Ba₈Pd₈O₂₃ (space group P1̄) / r2SCAN meta-GGA (remark: the magnetic order is undecided) / maximum local magnetic moment 0.19 μ_B / Js 0.00 T / magnetic energy difference ΔE = E_other − EFM (lowest-energy other order) 0.0 meV per magnetic atom
Li₂Al₂VO₅ (space group P2/c) / r2SCAN+U / E_f -2.84 eV per atom
Al2CTe (space group I-42d) / r2SCAN+rVV10 / calculated density 4.33 g/cm3 / E_coh 4.69 eV per atom
Hf₃TiPoTe (space group P4mm) / r2SCAN+D4 / shear modulus 32 GPa / modulus of elasticity in tension 79 GPa
Fe₁₅Rh₈B₆ (space group Fm3̄m) / r2SCAN meta-GGA / V/N 11.5 Å3/atom
LiBS₂ (space group I4̄2d) / r2SCAN meta-GGA / optical dielectric constant calculated with r2SCAN 5.10
Ca₂FeO₃I (space group P4/nmm) / r2SCAN+rVV10 / calculated density 4.41 g/cm3 / decomposition energy ΔEd (compound minus competing phases) 9 meV atom⁻¹ / E_coh 5.21 eV per atom
RbAlGeO₄ (101̄0) (space group P31c) / r2SCAN meta-GGA (remark: may be polar) / E_surf 1.49 J m⁻²
Li₂MgSiSe₄ (space group I4̄) / r2SCAN meta-GGA / calculated bandgap 3.33 eV
spurrite Ca₅Si₂O₈(CO₃) / HSE06 hybrid DFT / calculated smallest direct gap 6.42 eV
chalcopyrite In₀.₅Al₀.₅As, Be_Al / the study of a defect (r2SCAN, against HSE06's band edges) / defect formation energy at mid-gap under the most favorable growth conditions 0.13 eV
FePd₄ (space group C2/m) / r2SCAN meta-GGA / calculated density 11.00 g/cm3 / decomposition energy ΔEd (compound minus competing phases) 49 meV atom⁻¹ / E_coh 4.31 eV per atom / electronic DOS g(EF) 0.80 per eV per atom